DFT results

Formula  System  Theory  Remark  Result
Ru(0001)-(2×2)-O (hcp hollow, 1/4 ML)  band of the antisymmetric C-H stretch of CH3 bonded to Al (2 modes per cell) at the reacting site after the step AlMe3 → AlMe2* + Me*, 1.0 nm² cell  r2SCAN+rVV10  such values missed their lab check in r2SCAN+rVV10; the product may have lower forms  intensity-weighted average harmonic wavenumber 3084 cm^-1; fundamental frequency in the Morse oscillator model 2955 cm^-1; harmonic vibrational frequency upon H-to-D isotopic substitution 2279 cm^-1
amorphous oxide with a metal composition of In:Ga:Zn = 1:4:1  Zn atom (bonded to 4 O; 3.94 Å from the defect) at an O vacancy (charge +2; the missing O was bonded to 2 Ga and 1 Zn; nearest metals Zn at 2.0 Å, Ga at 2.4 Å, Ga at 3.0 Å, Zn at 3.5 Å and In at 3.6 Å)  LAK on r2SCAN geometries  such values missed their lab check; a learned potential made the glass  ⁶⁷Zn quadrupole coupling constant (C_Q) -19.6 MHz